Calculated properties

r2SCAN gives Ag on Al's site at the top of the slip by 1/6[11-2] on (111) in Al (Fm-3m) a shortest interatomic distance from Ag at the site adjacent to the fault plane (closest site) of 2.803 Å, a shortest interatomic distance to Ag at a site far from the fault of 2.836 Å and a relaxation volume Ω$_{rel}$ in the bulk-like region distant from the fault of 1.8 Å3. PBEsol predicts that Ag on Nb's site at the 1/2⟨111⟩ edge dislocation in Nb (Im-3m) (Burgers vector 1/2⟨111⟩, line along ⟨112⟩, glide plane (110), one defect per 8.0 Å of line) has a shortest bond length of Ag at the dislocation core of 2.63 Å, a net charge of Ag at the dislocation core from Löwdin population analysis of 0.61 e, a core-centre distance of the minimum-energy site of 2.1 Å and a ΔV/V (Voronoi) of its most favorable site in the clean core of -3.1 %. r2SCAN gives interstitial Ag in amorphous SiO$_2$ (charge +2, mean over cells' lowest sites) (remark: this method missed its lab check; a learned potential made the glass; an electronic state is unsure) a nearest-neighbor distance of Ag of 2.24 Å.